According to LAK on r2SCAN geometries, an O atom (bonded to 2 In and 2 Zn at 2.07 to 2.19 Å) in amorphous oxide with a metal composition of In:Ga:Zn = 5:1:6 (defect-free, quenched sample 2) (remark: such values missed their lab check; a learned potential made the glass) has a ¹⁷O QCC (C_Q) of -3.38 MHz.
At the r²SCAN level, an O atom (bonded to 2 In and 1 Zn; to 2 In and 2 Zn without the defect; 3.07 Å from the defect) at an O vacancy holding one H (charge +1; as H on metal; the missing O was bonded to 3 In and 1 Zn; nearest metals Zn at 1.7 Å, In at 2.2 Å, In at 2.5 Å, In at 2.6 Å and In at 3.4 Å) in amorphous In-Ga-Zn oxide (In:Ga:Zn = 3:1:2) (remark: such values missed their lab check; a learned potential made the glass; includes a lasting rearrangement of the glass) shows a ¹⁷O QCC (C_Q) of 4.84 MHz and an asymmetry parameter η of the electric field gradient tensor of 0.21.
At the HSE06 on r2SCAN geometries level, an O atom (bonded to 1 In, 2 Ga and 1 Zn; 2.57 Å from the defect) at an O vacancy (charge +2; the missing O was bonded to 1 In, 1 Ga and 2 Zn; nearest metals In at 2.3 Å, Zn at 2.4 Å, Zn at 2.5 Å, Ga at 2.8 Å and Zn at 3.4 Å) in low-density a-InGaZnO4 model with ρ = 5.24 g·cm⁻³ (remark: such values missed their lab check; a learned potential made the glass) shows a ¹⁷O QCC (C_Q) of 4.35 MHz.
According to HSE06 on r2SCAN geometries, an O atom (bonded to 3 In and 1 Zn; 3.10 Å from the defect) at an O vacancy (charge 0; the missing O was bonded to 1 In, 1 Ga and 2 Zn; nearest metals Ga at 1.7 Å, In at 1.9 Å, Zn at 2.0 Å, Zn at 2.6 Å and Ga at 2.8 Å) in amorphous oxide with a metal composition of In:Ga:Zn = 2:1:3 (remark: such values missed their lab check; a learned potential made the glass; it may ionize in a larger cell) has a ¹⁷O QCC (C_Q) of 3.07 MHz.
According to LAK on r2SCAN geometries, an O atom (bonded to 1 In and 2 Ga at 1.87 to 2.02 Å) in a-InGaO (In:Ga = 1:1) (defect-free, quenched sample 3) (remark: such values missed their lab check; a learned potential made the glass) has a ¹⁷O QCC (C_Q) of 4.77 MHz.
At the HSE06 on r2SCAN geometries level, an O atom (bonded to 1 In, 1 Ga and 1 Zn; 2.92 Å from the defect) at interstitial H (charge -1; as H on metal; nearest metals Zn at 1.7 Å, Zn at 1.7 Å, Zn at 2.4 Å, Zn at 3.1 Å and In at 3.1 Å) in amorphous oxide with a metal composition of In:Ga:Zn = 1:3:2 (remark: such values missed their lab check; a learned potential made the glass; usually not the lowest form at this charge) shows a ¹⁷O QCC (C_Q) of 4.33 MHz.
At the HSE06 on r2SCAN geometries level, an O atom (bonded to 2 In and 2 Zn; 2.52 Å from the defect) at interstitial H (charge +1; as a hydroxyl; nearest metals Zn at 2.3 Å, Zn at 2.4 Å, Zn at 2.4 Å, In at 2.5 Å and Ga at 3.0 Å) in amorphous oxide with a metal composition of In:Ga:Zn = 4:2:3 (remark: such values missed their lab check; a learned potential made the glass) shows a ¹⁷O QCC (C_Q) of 2.91 MHz.
According to LAK on r2SCAN geometries, an O atom (bonded to 1 In and 3 Zn at 1.95 to 2.25 Å) in amorphous In-Zn oxide (In:Zn = 1:3) (defect-free, quenched sample 3) (remark: such values missed their lab check; a learned potential made the glass) has a ¹⁷O QCC (C_Q) of -1.14 MHz.
At the HSE06 on r2SCAN geometries level, an O atom (bonded to 2 In and 2 Ga; 2.43 Å from the defect) at an O vacancy (charge +2; the missing O was bonded to 1 In and 2 Ga; nearest metals In at 1.9 Å, Ga at 2.0 Å, Ga at 2.1 Å, In at 3.3 Å and In at 3.4 Å) in amorphous In-Ga oxide (In:Ga = 1:2) (remark: such values missed their lab check; a learned potential made the glass; includes a lasting rearrangement of the glass) shows a ¹⁷O QCC (C_Q) of -1.38 MHz.
At the LAK on r2SCAN geometries level, an O atom (bonded to 1 In and 2 Ga; 3.19 Å from the defect) at an O vacancy (charge +2; the missing O was bonded to 2 In and 1 Ga; nearest metals In at 2.0 Å, In at 2.4 Å, Ga at 2.6 Å, Ga at 3.0 Å and Ga at 3.4 Å) in amorphous oxide with a metal composition of In:Ga:Zn = 3:2:1 (remark: such values missed their lab check; a learned potential made the glass) shows a ¹⁷O QCC (C_Q) of 5.30 MHz.
At the HSE06 on r2SCAN geometries level, an O atom (bonded to 4 In; to 3 In without the defect; 2.63 Å from the defect) at an O vacancy holding two H (charge 0; as two H on metals; the missing O was bonded to 4 In; nearest metals In at 2.1 Å, In at 2.2 Å, In at 2.7 Å, In at 3.0 Å and In at 3.5 Å) in amorphous In-Zn oxide (In:Zn = 2:1) (remark: such values missed their lab check; a learned potential made the glass; the structure isn't a minimum in HSE06) shows a ¹⁷O QCC (C_Q) of 1.51 MHz.
At the r²SCAN level, an O atom (bonded to 3 Ga and 1 Zn at 1.92 to 2.03 Å) in a-GaZnO (Ga:Zn = 5:1) (defect-free, quenched sample 1) (remark: such values missed their lab check; a learned potential made the glass) shows a ¹⁷O QCC (C_Q) of 1.62 MHz and an asymmetry parameter η of the electric field gradient tensor of 0.55.
According to r²SCAN, an O atom (bonded to 3 Ga; 2.61 Å from the defect) at interstitial H (charge -1; as H on metal; nearest metals Ga at 1.6 Å, Ga at 1.7 Å, Ga at 2.9 Å, Ga at 3.1 Å and Ga at 3.2 Å) in amorphous oxide with a metal composition of In:Ga:Zn = 1:4:1 (remark: such values missed their lab check; a learned potential made the glass; usually not the lowest form at this charge) has a ¹⁷O QCC (C_Q) of 4.95 MHz and an asymmetry parameter η of the electric field gradient tensor of 0.33.
At the LAK on r2SCAN geometries level, an O atom (bonded to 2 In and 2 Zn; 3.56 Å from the defect) at an O vacancy holding one H (charge -1; as H on metal; the missing O was bonded to 2 In and 2 Zn; nearest metals Zn at 1.9 Å, Zn at 2.0 Å, In at 2.2 Å, In at 2.4 Å and Zn at 3.3 Å) in a-InZnO (In:Zn = 1:2) (remark: such values missed their lab check; a learned potential made the glass; it may ionize in a larger cell; metals trap two of the electrons, and in HSE06 such forms are almost never as stable as charge +1) shows a ¹⁷O QCC (C_Q) of -1.77 MHz.
At the r2SCAN with semicore states level, an O atom (bonded to 1 In and 2 Ga at 1.80 to 2.16 Å) in amorphous oxide with a metal composition of In:Ga:Zn = 1:2:1 (defect-free, quenched sample 4) (remark: such values missed their lab check; a learned potential made the glass) shows a ¹⁷O QCC (C_Q) of 6.38 MHz.
According to HSE06 on r2SCAN geometries, an O atom (bonded to 3 In and 1 Zn; 2.49 Å from the defect) at an O vacancy holding one H (charge -1; as H on metal; the missing O was bonded to 1 Ga and 2 Zn; nearest metals Zn at 1.6 Å, Zn at 1.9 Å, Ga at 2.0 Å, Zn at 2.9 Å and Ga at 3.3 Å) in amorphous oxide with a metal composition of In:Ga:Zn = 1:1:2 (remark: such values missed their lab check; a learned potential made the glass; it may ionize in a larger cell; metals trap two of the electrons, and in HSE06 such forms are almost never as stable as charge +1) has a ¹⁷O QCC (C_Q) of 4.55 MHz.